Calculated properties

PBE0-D4//rev-vdW-DF2 run on solid Al(C17H32N3)(Me)2 (C17H32N3 has SMILES CCN(CC)C(=NC1CCCCC1)[N-]C1CCCCC1), crystalline molecular solid, C2/c symmetry, primitive-cell Z = 2 (remark: the same calculation in rev-vdW-DF2 missed its lab check on differences between like compounds; melting and decomposition are ignored; this method overstates metal-organics' vapor pressures, on average over tenfold) finished: log10 vapour pressure (Pa) at 25 °C = -2.3, log10 vapour pressure (Pa) at 150 °C = 3.6, log10 vapour pressure (Pa) at 200 °C = 5.1, log10 vapour pressure (Pa) at 250 °C = 6.2, T_sub(P_vap = 1 Torr) = 382 K